MgCuSb [Pnma], Sn substituting for Sb, 1 in 16 by PBEsol → density of states within about 0.4 eV of the Fermi energy 0.163 states/eV per atom
Zr<sub>7</sub>Hf<sub>2</sub> [P-62m], substitutional Nb impurity at the Hf site, 1 in 6 by PBEsol → density of states within about 0.4 eV of the Fermi energy 1.170 states/eV per atom